First-principles data

Zr2TiCu3 in P4/mmm; r²SCAN; total magnetic moment per atom: 0.4 μB per atom
CaCoZn3 in #221, on the lattice of BaCoZn3; r²SCAN; total magnetic moment per atom: 0.0 μB per atom
NbCo2Ir in #225; AM05+SOC; total magnetic moment per atom: 0.5 μB per atom
Co2VGeSi2 in P4/mmm; MS0 (remark: doubtful); total magnetic moment per atom: 0.1 μB per atom